Computed values

Formula	Symmetry	Functional	Cell volume per atom [Å³ per atom]
Co3Fe4Ge	Im-3m, cubic	DFT (r2SCAN)	12
ZnSrB2O5	C222_1, orthorhombic	DFT (PBE)	13
WICl2	Amm2, orthorhombic	hybrid DFT (HSE06)	38
shandite Sn2Rh3S2	-	DFT (r2SCAN)	18